First-principles data

PBE predicts that the (110) surface of cubic CaMgGe (calcium magnesium germanide) (space group F-43m, no. 216) (9.6 Å thick film) has a conduction band minimum below the vacuum level of 2.96 eV. PBE+rVV10L predicts that a 2D form of monoclinic ordered W0.5Mo0.5S2 (space group Cm, no. 8) (2-layer) (remark: doubtful) has a conduction band minimum below the vacuum level of 4.11 eV.